| Formula | Space group | System | Method | Formation energy from the elements [eV per atom] |
|---|---|---|---|---|
| Ta7P | Cmcm, no. 63 | spin-unpolarized | r2SCAN+rVV10 | -0.3 |